crystal & space group & method & remark & mean atomic volume [A^3/atom] \\
\hline
CuUKTe$_3$ & Cmcm, orthorhombic & DFT (LDA) & - & 29.0 \\
RuCr$_2$TiC$_2$ & P6$_3$/mmc, hexagonal & HSEsol & doubtful: the cells may be in different spin or electronic states, so their differences needn't come from the stated change & 10.0 \\